antimony(III) oxyfluoride (P212121) by r2SCAN+D4 => binding energy of chains 240 meV/Å